{"compound": "cubic Sc4NiPd3", "space_group": "Im-3m, No. 229", "system": "neutral missing palladium atom", "method": "r²SCAN", "change in net magnetic moment per vacancy [μB]": 0.00}
{"compound": "tetragonal SnGe2O6(201) surface", "space_group": "P4_2/mnm, No. 136", "method": "r²SCAN", "specific surface energy [J m⁻²]": 1.07}
{"compound": "Ho2S3", "space_group": "R-3c", "system": "(0001) surface", "method": "r²SCAN", "specific surface energy [J m⁻²]": 0.44}
{"compound": "tetragonal SiAs2Se4(100) surface", "space_group": "P4_2/m, No. 84", "method": "r2SCAN+rVV10", "valence band maximum below the vacuum level [eV]": 5.09}
{"compound": "NbFeSi2", "space_group": "Pbam", "system": "(100) surface", "method": "r²SCAN", "specific surface energy [J m⁻²]": 2.21}
{"compound": "tetragonal BaRh8Ga6Bi2(001) surface", "space_group": "P4/mmm, No. 123", "method": "r²SCAN", "work function Φ [eV]": 2.13}
{"compound": "tetragonal YFe11Ga", "space_group": "P4/nmm, No. 129", "method": "r²SCAN", "E_f [eV/atom]": -0.07}
{"compound": "tetragonal TiVCo2SnBi(112) surface", "space_group": "P-4m2, No. 115", "system": "no spin", "method": "r²SCAN", "work function Φ [eV]": 4.32}
{"compound": "rhombohedral ThTaN3", "space_group": "R3c, No. 161", "method": "r²SCAN", "E_f [eV/atom]": -1.70}
{"compound": "trigonal CsZr27Bi18N18", "space_group": "P3m1, No. 156", "method": "r²SCAN", "fraction of the Wulff shape covered by the predominant {hkl} family [%]": 78, "flatness of the equilibrium crystal shape": 7.49, "particle elongation (Gibbs–Wulff construction)": 1, "nanoparticle formation energy (size 5 nm) [eV/atom]": -1.122}
{"compound": "monoclinic Ca9Fe2N8", "space_group": "C2/m, No. 12", "method": "r²SCAN", "particle elongation (Gibbs–Wulff construction)": 1.04, "flatness of the equilibrium crystal shape": 1.18, "fraction of the Wulff shape covered by the predominant {hkl} family [%]": 24, "average surface energy of the equilibrium crystal shape [J m⁻²]": 0.83, "nanoparticle formation energy (size 5 nm) [eV/atom]": -0.767, "sphericity Ψ of the equilibrium particle shape": 0.92}
{"compound": "cubic Ba2MgH6", "space_group": "Fm-3m, No. 225", "method": "r2SCAN+rVV10", "shear modulus G [GPa]": 30, "elastic modulus (E) [GPa]": 70}